DFT results

DFT (r2SCAN) predicts that rock-salt RbBr has a reciprocal of the direction-averaged inverse hole effective mass of 1.529 m0.

GLLB-SC gives cubic ordered In0.25Al0.75As [P-43m] (under uniaxial strain of +2.25% in the [001] direction, other dimensions fixed) a reciprocal of the direction-averaged inverse hole effective mass of 0.231 m0.

DFT (r2SCAN) gives trigonal ordered Mg0.75Zn0.25O [P3m1] a reciprocal of the direction-averaged inverse hole effective mass of 1.084 m0.

DFT (r2SCAN) gives HfTi3N4Cl4 [Cmm2] a reciprocal of the direction-averaged inverse hole effective mass of 0.396 m0.

DFT-PBEsol gives hexagonal ZnS [P63mc] (biaxially strained by +1.6% in the (0001) plane, cell otherwise fixed) a reciprocal of the direction-averaged inverse hole effective mass of 0.383 m0, a strain energy of 4.889 meV per atom and an average in-plane normal stress (+ tensile, − compressive) of 2.858 GPa. In the lab, unstrained ZnS (phase not stated) shows a hole mass of 0.57 m_e (average weighted mass).

DFT (LDA) gives monoclinic ordered Hf0.25Zr0.75O2 [C2/m] (at a pressure of 8 GPa) (remark: doubtful) a reciprocal of the direction-averaged inverse hole effective mass of 0.698 m0.

PBE+D3(BJ) predicts that monoclinic Nb2O5 [P21/m] (uniaxial strain ∥ [100]: -2.4%) has a reciprocal of the direction-averaged inverse hole effective mass of 3.073 m0, a strain energy of 3.816 meV per atom and a σ (uniaxial, tension positive) of -3.758 GPa.

DFT (r2SCAN) predicts that a free-standing 2D crystal of In5GaSe6 (-0.75% equibiaxial in-plane strain) (remark: doubtful) has a reciprocal of the direction-averaged inverse hole effective mass of 3.654 m0.